DFT results

lanthanum silver titanium oxide LaAgTi2O6 in P4/mmm, no. 123, +2.4% isotropic strain within the (001) plane; GGA-PBE (remark: doubtful); mean electron effective mass: 0.69 electron masses
GeRu8Si7 in R3, no. 146; vdW-DF-cx (remark: doubtful: the gap is so narrow that the bands may be inverted); mean electron effective mass: 1.33 electron masses
MgZnIn4O8 in F-43m; GGA-PBE; mean electron effective mass: 0.20 electron masses
Sn4S5Se3 in P3m1, +2.4% biaxial strain in the (0001) plane; PBE+D3(BJ); mean electron effective mass: 0.34 electron masses
GeSi in R3m, no. 160; GGA-PBE (remark: doubtful); mean electron effective mass: 0.26 electron masses
indium gallium aluminum phosphide InGa2Al3P6 in Cm, no. 8, +0.8% [001] uniaxial strain; PBEsol+D3; mean electron effective mass: 0.33 electron masses
aluminum indium nitride AlInN2 in P4/mmm, no. 123; GGA-PBE; mean electron effective mass: 0.17 electron masses
S5Se3W4 in P3m1, no. 156; vdW-DF-cx (remark: doubtful); mean electron effective mass: 0.45 electron masses
lanthanum tantalum oxide LaTaO4 in P-4m2, no. 115; GGA-PBE (remark: doubtful); mean electron effective mass: 0.87 electron masses
Li-Bi compound Li3Bi in P63/mmc, no. 194, -2.4% [0001] uniaxial strain; GLLB-SC; mean electron effective mass: 0.29 electron masses
KNiPS4 in P42/mnm, no. 136, +1% isotropic strain within the (001) plane; TPSS; mean electron effective mass: 1.14 electron masses
H2O6TeZr in R-3, no. 148; GGA-PBE; mean electron effective mass: 1.07 electron masses
Pb2ZrHfO6 in P4mm, +1% biaxial strain in the (001) plane, other dimensions held; GGA-PBE; mean electron effective mass: 0.34 electron masses
lithium indium telluride LiInTe2 in I4/mcm, no. 140; GGA-PBEsol; mean electron effective mass: 0.21 electron masses
barium strontium zirconium oxide BaSrZr2O6 in Fm-3m, no. 225, -2.4% isotropic strain within the (001) plane; GLLB-SC; mean electron effective mass: 0.55 electron masses
hafnium zirconium tin sulfide HfZrSnS6 in P3m1, no. 156; rev-vdW-DF2; mean electron effective mass: 0.52 electron masses